| formula | symmetry | case | functional | remark | result | experiment |
|---|---|---|---|---|---|---|
| alpha-AlF3 | R-3c | - | r2SCAN | - | static εr 5 | static permittivity = 6 |
| Ag2InBO4 | I-4 | - | WC | - | average volume per atom 12 Å3/atom | - |
| Co2 P2 Y1 | I4/mmm | -0.8% biaxial strain in the (100) plane | HSE06 | - | minimum optical phonon frequency ω_min at the Γ point (imaginary modes negative) 176.6 cm⁻¹ | - |
| Cd3 Hg1 S3 Se1 | Pm | - | PBEsol | - | E_form -0.5 eV atom⁻¹ | - |
| Mn1 Pb1 Y1 | P63/mmc | - | r2SCAN+rVV10 | - | net magnetic moment μ 1.3 μ_B/atom | - |
| La2 O6 Pb1 Sn1 | R3 | - | PBEsol | - | me* 1.58 m₀ | - |
| Ag2 Ba1 Se4 Si1 | I-42m | +0.5% biaxial strain in the (001) plane | MS-B86bl | - | average volume per atom 27 Å3/atom | - |
| Cs1 P1 Zn1 | P63/mmc | - | PBEsol | doubtful | static εr 14 | - |
| Al2 Bi1 La1 O6 | I4mm | - | MACE-MPA-0 (machine-learned potential) | - | E_form -2.8 eV atom⁻¹ | - |
| C1 Hf1 V2 | Cmmm | on the lattice of HfTi2C | r2SCAN | - | ⟨dNN⟩ 2.137 angstrom; ⟨dNN⟩ (V site, 2-fold coordination) 2.080 angstrom | - |
| Hf1 P2 Sc2 | Immm | - | OFR2 | - | average volume per atom 20 Å3/atom | - |
| B2 Co1 Ni1 Sc1 | I-4m2 | - | r2SCAN | - | electronic DOS in a window of about ±0.2 eV centered on the Fermi energy 0.366 states/eV per atom; direction-averaged Drude plasma frequency 5.265 eV; intraband plasma energy for polarisation parallel to the basal plane 4.529 eV; Drude plasma frequency for light polarized along c 6.490 eV; ρ0λ averaged over transport directions 10.14 10⁻¹⁶ Ω m²; ρ0λ within the basal plane 13.28 10⁻¹⁶ Ω m² | - |
| Al2 Ga1 In1 N4 | I-42m | -1.2% biaxial strain in the (001) plane | evGW0@r2SCAN | - | calculated energy gap 3.4 eV | - |
| CsKLi2O2 | Cm | - | PBEsol | - | average volume per atom 18 Å3/atom | - |
| Cd4 Se5 Te1 Zn2 | P3m1 | at 0.5 GPa | r2SCAN0 | - | average volume per atom 27 Å3/atom | - |
| H1 S1 Y1 | P63/mmc | +1% biaxial strain in the (11-20) plane | r2SCAN | without LO-TO splitting | highest-frequency Γ mode without LO–TO splitting 1195 cm⁻¹ | - |
| Cu1 La1 Te1 | P4/nmm | - | r2SCAN | - | mass per unit volume 6.538 g cm⁻³; ⟨dNN⟩ 3.143 angstrom; lattice constant a 4.446 angstrom; lattice parameter c 8.483 angstrom; ⟨dNN⟩ (Cu site, 8-fold coordination) 3.118 angstrom | - |
| Ta2 Zr5 | I4/mmm | - | r2SCAN | - | mass per unit volume 8.902 g cm⁻³; ⟨dNN⟩ 3.014 angstrom; lattice constant a 3.335 angstrom; lattice parameter c 27.44 angstrom; Zr-site bond distance averaged over the first neighbor shell 3.211 angstrom | - |
| Cd1 O5 Zn4 | R3m | +1% biaxial strain in the (0001) plane | r2SCAN | - | strain energy 1.608 meV/atom; mean biaxial stress (tension positive) 2.033 GPa | - |
| In1 O4 Ta1 | C2/m | +1.5% uniaxial strain along [010] | PBEsol | - | calculated smallest direct gap 3.963 eV | - |
| Ga4 P1 Sb3 | Cmmm | - | r2SCAN | - | E_form 0.1 eV atom⁻¹ | - |
| Rh3 Ta4 | P6/mmm | - | optB86b-vdW | - | electronic DOS in a window of about ±0.2 eV centered on the Fermi energy 0.765 states/eV per atom | - |
| NaGaSe2 | I-42d | - | r2SCAN | - | calculated smallest direct gap 2.398 eV | - |
| As1 F1 O1 | P-1 | - | DD-RSH-CAM | - | calculated energy gap 6.5 eV | - |